First-principles data

PET-OMAD-S (machine-learned potential) gives SrIn₂P₂ (No. 166) a ΔE_f of -0.61 eV/atom.
HSE06 predicts that MnAgAl₂(110) (No. 123) (7.9 Å thick) has a DOS within ~0.2 eV of E_F of 0.286 states/eV per atom and a largest on-site spin moment of 4.079 μ_B.
r²SCAN gives B2 VRu (Pm-3m) a DOS within ~0.2 eV of E_F of 1.558 states/eV per atom and a Fermi velocity averaged over the Fermi surface of 3.195 10⁵ m/s.
PBEsol gives S-site N (NS) (next to 1 Co and 3 Ni) in FeCoNi₄S₈ (No. 119) (on 1 of 16 sublattice sites) a ΔE_sub of 2.30 eV.
r²SCAN gives O-site N (N_O) (site 3 of 3) in BeV₂O₆ (No. 5) (2.78% N substitution) a total magnetic moment per cell of 1 μ_B and a largest on-site spin moment of 0.674 μ_B.
r²SCAN predicts that ordered Mg₀.₂Cd₀.₄Hg₀.₄Te(100) (No. 44) (9.2 Å thick) has a surface formation energy of 0.23 J/m².
HSE06 predicts that a neutral Ca-on-Rh antisite (CaRh) in CaMg₄Rh (No. 51) (supercell size: 48 atoms) has a DOS within ~0.4 eV of E_F of 0.459 states/eV per atom.
r²SCAN gives Mo substituting for Ti in D019 Ti3In (P63/mmc) (1 in 18) a ΔE_sub of 0.21 eV.
r²SCAN gives Li₂Sc₂TiRu₃O₁₂ (No. 1) a DOS within ~0.4 eV of E_F of 0.256 states/eV per atom, a spin polarization P close to the Fermi level of -91.12 % and a largest on-site spin moment of 1.489 μ_B.
r²SCAN gives TlZnCl₃(001) (No. 12) (4.9 Å thick) a calculated energy gap of 4.75 eV.
HSE06 gives neutral interstitial Ar (Arᵢ) in Fr₂LiAlF₆ (No. 164) (supercell size: 30 atoms) a calculated maximum bandgap in the neighbourhood of the Fermi energy of 8.318 eV and a calculated occupied-unoccupied gap of 8.318 eV.
LC-ωPBE predicts that Ba₄SbSe₂Br (No. 139) has a calculated maximum bandgap in the neighbourhood of the Fermi energy of 5.691 eV and a calculated occupied-unoccupied gap of 5.691 eV.
vdW-DF3-opt1 predicts that TaNb₂C₂(112̄0) (No. 166) (9.4 Å thick) (remark: doubtful: it includes the strain energy of another functional's geometry) has a surface formation energy of 3.51 J/m².
optB88-vdW predicts that a two-dimensional structure of Sr₂TeBr₂ (No. 166) (2 ML) has an E_vac − E_CBM of 3.20 eV.
PBEsol gives Pt-site Ru (RuPt) in Pt₂Al₃ (No. 164) (on 1 of 18 sublattice sites) a DOS within ~0.4 eV of E_F of 0.221 states/eV per atom.
HSE06 gives SrCa₅S₆ (No. 12) a calculated energy gap of 3.42 eV.
r²SCAN gives MgPt₅Al₂(100) (No. 139) (4.0 Å thick) a ⟨d_NN⟩ of 2.517 Å, a z_max − z_min of the slab's atomic positions of 2.355 Å and a minimum interatomic distance of 2.487 Å.
rVV10 gives nickel(II) perrhenate (No. 164) a ΔE_f of -1.63 eV/atom.
r²SCAN predicts that the (010) surface of CaPtAl (Pbcm) (11.3 Å film) (remark: doubtful) has a DOS within ~0.2 eV of E_F of 0.438 states/eV per atom.
PBEsol predicts that a (100) film of VCo4Ga3 (about 8 Å thick ({110} on the underlying cubic axes), with Cu for the outermost Co) has a net magnetic moment μ of 0.13 Bohr magnetons per atom.
PET-MAD-S 1.6 (machine-learned potential) predicts that KAg2 (P63/mmc) has a ΔE_f of 0.01 eV/atom.
TM predicts that neutral interstitial Si (Siᵢ) in LaRhPdSi₂ (No. 119) (supercell size: 25 atoms) has a DOS within ~0.4 eV of E_F of 0.540 states/eV per atom.
LDA predicts that a neutral Al-on-Ga antisite (AlGa) in Ga₂Al₂N₃P (No. 35) (32-site supercell, all Δμ = 0 relative to the elemental phases) (remark: doubtful: it includes the strain energy of another functional's geometry) has a defect formation enthalpy ΔH_f of -1.34 eV.
r²SCAN+SOC predicts that Sr₂BiF₂ (No. 139) has a ΔE_f of -2.97 eV/atom.
PBEsol predicts that Mo-site Ta (TaMo) (site 1 of 2) in Mg₃MoO₆ (No. 148) (on 1 of 4 sublattice sites) has a total magnetic moment per cell of 1 μ_B and a largest on-site spin moment of 0.068 μ_B.
HSE06 gives K₂LiInAs₂(110) (No. 64) (4.9 Å thick) a calculated energy gap of 1.21 eV.
optB88-vdW predicts that a sheet of PdNb2S6 (C2/m) (1 layer) has a ΔE_f of -0.93 eV/atom.
r²SCAN+D3(BJ) gives Se-site Na (NaSe) (site 2 of 2) in epsilon-indium(II) selenide (No. 187) (on 1 of 16 sublattice sites) (remark: doubtful: the moment doesn't fit the electron count, so bands are partly filled on this k-mesh) a total magnetic moment per cell of 0.842 μ_B and a largest on-site spin moment of 0.069 μ_B.
MACE-MPA-0 (machine-learned potential) predicts that ordered Zn₀.₅Cd₀.₅As₄ (No. 2) has an isotropic shear modulus μ (Hill approximation) of 17.49 GPa, a VRH Young's modulus of 46.82 GPa, a maximum zone-centre vibrational frequency of the computational cell of 237.0 cm-1, a Poisson's ratio (Voigt–Reuss–Hill average) of 0.339, a longitudinal acoustic velocity (polycrystalline average) of 3.622 km s⁻¹ and an isotropic aggregate V_S of 1.790 km s⁻¹.
rev-vdW-DF2 predicts that Sc-site Al (AlSc) in ScAgZrSe₄ (No. 74) (on 1 of 4 sublattice sites) (remark: doubtful: it includes the strain energy of another functional's geometry) has a ΔE_sub of 2.49 eV.
r²SCAN+D3(BJ)-ATM gives Rh2O3(II)-type gallia(010) (5.0 Å thick) a calculated lowest direct bandgap of 1.811 eV. Experimentally, bulk Ga2O3 (β, C2/m) has a smallest direct gap of 4.9 eV (ARPES).
r²SCAN+D3(BJ) gives Ba₄As₂Se (No. 227) an electron effective mass m* of 0.44 m0.